Simulation summary

Cd(SH)I (Pmn2_1) | r2SCAN+rVV10 shifted to the HSE06 gap | n (E ∥ a, λ = 589 nm): 2.40 | RI at 589 nm (along b): 2.37 | refractive index at 589 nm for light polarized along c: 2.46
YSn3 (Cmcm) | r2SCAN | mean Bader basin volume V_Bader of Y: 17.2 Å³ | mean Bader basin volume V_Bader of Sn: 29.9 Å³
BaCu2S3 (Immm) | r2SCAN | second-order elastic constant C44: 11.7 GPa | second-order elastic constant C55: 14.3 GPa | second-order elastic constant C66: 38.2 GPa
YbIrSb (Pnma) | r2SCAN | DOS at E_F with SOC: 2.21 per eV per atom
La2Ni3CuSn4 (P-4m2) | r2SCAN | La 5d PDOS at E_F (states/eV/La atom): 0.67 | La 4f PDOS at E_F (states/eV/La atom): 0.091 | Ni 3d PDOS at E_F (states/eV/Ni atom): 0.52 | Cu 3d PDOS at E_F (states/eV/Cu atom): 0.10 | Sn 5s PDOS at E_F (states/eV/Sn atom): 0.036 | Sn 5p PDOS at E_F (states/eV/Sn atom): 0.34
Cu4P (I-42m) | r2SCAN | real part ε_1 of the complex permittivity for 633 nm light: 8.5 | imaginary part of the dielectric constant at a wavelength of 633 nm: 21
CsAlSbH (R3m) | r2SCAN+rVV10 | calculated smallest direct gap including spin–orbit coupling (SOC): 2.04 eV
SrLaO2(O2) (Cm) | r2SCAN | 300 K effective density of valence-band states N_V: 8.9e+19 cm^-3 | energy separation to the next valence band of the same spin: 0.29 eV | depth of the opposite-spin valence-band top below the VBM: 0.22 eV
Ni2ZrSn (Fm-3m) | r2SCAN | optical reflectivity R at 450 nm: 46 % | optical reflectivity R at 550 nm: 46 % | optical reflectivity R at 633 nm: 42 % | optical reflectivity R at 650 nm: 42 %
MnFeAl2 (Cmmm) | r2SCAN | EFG V_zz (Mn): 4.90 ×10²¹ V/m² | electric field gradient asymmetry η at the manganese nucleus: 0.12 | modulus of the manganese nuclear quadrupole coupling e²Qq/h: 39.1 MHz | highest NQR transition frequency for Mn: 11.7 MHz | EFG V_zz (Fe): -3.19 ×10²¹ V/m² | electric field gradient asymmetry η at the iron nucleus: 0.36
La4GaCBi (Cmcm) | r2SCAN | DOS at E_F with SOC: 0.26 per eV per atom
NaNbO2F2 (P2_1/c) | r2SCAN | B/G: 2.52 | longitudinal wave speed c_L: 4.37 km/s | S-wave velocity V_S: 2.23 km/s | average acoustic velocity: 2.50 km/s | T_Debye: 314 K | κ_ph,min: 0.88 W m⁻¹ K⁻¹